When Rb3KCl4F4 (space group #38) is calculated with r2SCAN+rVV10, the hole mass (harmonic mean over directions) is 3.253 m_e and the energy of mixing from RbClF and KClF in the I4/mmm structure is 4.660 meV/atom.
We ran r²SCAN on Na2FrAsS4 (space group #121) (+1.5% (100) biaxial strain) (remark: without LO-TO splitting) and found that its top optical phonon is 400 cm⁻¹.